## tetragonal intermetallic CrCuAl (#129)
r2SCAN meta-GGA results
enthalpy of formation: -0.14 eV atom⁻¹

## cubic rubidium sodium zinc fluoride (Rb4NaZn3F12) (#229)
r2SCAN meta-GGA results
V_zz at the Rb nucleus: 0.96 ×10²¹ V/m²
Rb quadrupolar asymmetry parameter η_Q: 0.00
Rb quadrupolar coupling constant C_Q (absolute value): 3.10 MHz
maximum rubidium nuclear quadrupole resonance (NQR) frequency: 1.55 MHz
V_zz at the Na nucleus: 0.00 ×10²¹ V/m²
V_zz at the Zn nucleus: -2.88 ×10²¹ V/m²

## tetragonal strontium manganese gallium phosphide (SrMnGaP) (#129)
r2SCAN+rVV10 results
average Bader charge of Sr: 1.37 e
average Bader charge of Mn: 0.74 e
average Bader charge of Ga: -0.52 e
average Bader charge of P: -1.58 e

## tetragonal intermetallic TiVCrMn (#99)
r2SCAN meta-GGA results
plasma frequency: 4.34 eV
Fermi velocity v_F (rms): 3.43 ×10⁵ m/s
ρ_0 × λ: 9.88 ×10⁻¹⁶ Ω m²
smallest intraband plasma frequency: 3.63 eV
plasma frequency along the direction where it is highest: 4.66 eV
ρλ product along the best axis: 8.37 ×10⁻¹⁶ Ω m²